Calculated properties

- B2MoNi (P2_1/m), neutral interstitial C (C_i), 32-atom supercell, referenced to the pure elements: r²SCAN formation energy 3.4 eV
- Al6CoRh3Ru2 (I4/mmm), neutral Ru-on-Al antisite (Ru_Al) (next to 2 Co, 4 Rh and 2 Ru), 24-atom supercell, referenced to the pure elements: GGA-PBEsol formation energy 3.1 eV
- F6TiZn (Fm-3m), neutral Zn-site vacancy (V_Zn), 32-atom supercell, referenced to the pure elements: GGA-PBEsol (remark: doubtful: a reported test of magnetic order or of stability may not show what is said of it) formation energy 9.7 eV
- Mo2Nb2Si10Ta (Fmmm), neutral Nb-on-Mo antisite (Nb_Mo), 45-atom supercell, referenced to the pure elements: r2SCAN+rVV10 formation energy 0.0 eV
- ordered In0.25Al0.75P (Pm), neutral interstitial H (H_i), 32-atom supercell, referenced to the pure elements: MACE-MPA-0 (machine-learned potential) formation energy 0.9 eV
- KSe2Tl (I4/mcm), neutral K-site vacancy (V_K), 32-atom supercell, referenced to the pure elements: r²SCAN formation energy 3.5 eV
- Tl5Se2I (I4/mcm), neutral Tl vacancy (6-fold site), 32-atom cell, from the pure elements: r²SCAN formation energy 1.1 eV
- Al7P2As5 (I-4m2), neutral Al-on-As antisite (site 2 of 3), 70-atom cell, from the pure elements: HSE06 formation energy 4.3 eV
- CuGa5O8 (F-43m), neutral H interstitial, 28-atom cell, from the pure elements: BEEF-vdW (remark: doubtful: it includes the strain energy of another functional's geometry) formation energy 1.6 eV
- Zn8SeTe7 (P3m1), neutral Te vacancy (site 1 of 7), 48-atom cell, from the pure elements: N12 (remark: doubtful: it includes the strain energy of another functional's geometry) formation energy 3.3 eV
- ordered Ga0.75Al0.25P0.25As0.75 (P3m1), neutral Ga-site vacancy (V_Ga) (next to 3 As and 1 P), 32-atom supercell, referenced to the pure elements: r²SCAN (remark: doubtful) formation energy 3.8 eV
- Ca3Cu8Ga3 (P-1), neutral Cu-on-Ca antisite (15-fold site), 28-atom cell, from the pure elements: r²SCAN (remark: doubtful: it includes the strain energy of another functional's geometry) formation energy 1.5 eV
- Ca2Ga4NiRh3 (P-4m2), neutral Rh-on-Ga antisite (Rh_Ga) (site 3 of 3), 30-atom supercell, referenced to the pure elements: r2SCAN+SOC (remark: doubtful: it includes the strain energy of another functional's geometry) formation energy 1.9 eV
- Sc4ZrCu (P4/mmm), neutral Sc-on-Zr antisite, 24-atom cell, from the pure elements: r2SCAN+rVV10 formation energy 0.1 eV
- ordered MgIn4.5Ga0.5 (P4/mmm), neutral In self-interstitial (In_i), 24-atom supercell, referenced to the pure elements: GGA-PBEsol formation energy 0.4 eV
- Al5CuTa2 (P4/mmm), neutral Cu-on-Ta antisite (Cu_Ta) (next to 8 Al and 4 Cu), 32-atom supercell, referenced to the pure elements: GGA-PBEsol formation energy 0.4 eV
- In5Ga3Se4S4 (P3m1), neutral Ga vacancy (site 2 of 3), 48-atom cell, from the pure elements: HSE06+D3(BJ) (remark: doubtful: it includes the strain energy of another functional's geometry) formation energy 3.6 eV
- C2InMgZr4 (P-6m2), neutral Mg-on-Zr antisite (Mg_Zr) (site 2 of 2), 32-atom supercell, referenced to the pure elements: HSE06 (remark: doubtful: it includes the strain energy of another functional's geometry) formation energy 2.0 eV
- ordered Cd0.8Hg0.2S0.2Se0.8 (Imm2), neutral Se-site vacancy (V_Se) (site 3 of 4), 30-atom supercell, referenced to the pure elements: LDA (remark: doubtful: it includes the strain energy of another functional's geometry) formation energy 3.2 eV
- Cd6S2Se3Te (Pm), neutral Cd self-interstitial (Cd_i), 24-atom supercell, referenced to the pure elements: r²SCAN formation energy 2.6 eV
- Al2InTi9 (P4/mmm), neutral Ti-site vacancy (V_Ti) (site 2 of 4), 24-atom supercell, referenced to the pure elements: r²SCAN formation energy 2.3 eV
- In8P3AsSb4 (Pm), neutral As-on-Sb antisite (site 1 of 4), 32-atom cell, from the pure elements: r²SCAN formation energy -0.4 eV
- ordered InP0.125As0.75Sb0.125 (Fmm2), neutral Sb-on-As antisite (Sb_As) (site 2 of 2), 32-atom supercell, referenced to the pure elements: r2SCAN+D3(BJ)-ATM formation energy 0.5 eV
- Ge2Si (Cm), neutral Ge-site vacancy (V_Ge) (site 1 of 8), in the germanium-rich limit, using a cell of 72 atoms: r2SCAN+rVV10 (remark: doubtful: a label or description may not fit the structure that was computed) formation energy 3.0 eV
- Fe2Nb2Y (I4/mmm), neutral interstitial N (N_i), 25-atom supercell, referenced to the pure elements: r2SCAN+rVV10 formation energy -1.7 eV
- AsNb5P5Ta (P1), neutral P-site vacancy (V_P) (site 2 of 5), 48-atom supercell, referenced to the pure elements: r²SCAN formation energy 4.4 eV
- MnN3Sr3 (Cmcm), neutral N-site vacancy (V_N) (site 2 of 2), 28-atom supercell, referenced to the pure elements: r²SCAN formation energy 2.8 eV
- Hf3Ir12Sc (P4/mmm), neutral Ir-site vacancy (V_Ir) (site 4 of 5), 32-atom supercell, referenced to the pure elements: r2SCAN+D3(BJ)-ATM (remark: doubtful) formation energy 2.5 eV
- GaPt4Sn (P4/mmm), neutral Pt-on-Ga antisite (Pt_Ga), 24-atom supercell, referenced to the pure elements: HSE06 (remark: doubtful: it includes the strain energy of another functional's geometry) formation energy 3.3 eV
- Li2S (Pnma), neutral Li vacancy (4-fold site), 48-atom cell, Li-rich: optPBE-vdW (remark: doubtful: it includes the strain energy of another functional's geometry) formation energy 3.1 eV
- In3Ga3S8 (Imm2), neutral In vacancy (6-fold site), 28-atom cell, from the pure elements: LDA formation energy 0.7 eV
- Pb7STe6 (P-1), neutral Pb-site vacancy (V_Pb) (site 1 of 4), 28-atom supercell, referenced to the pure elements: r²SCAN formation energy 2.3 eV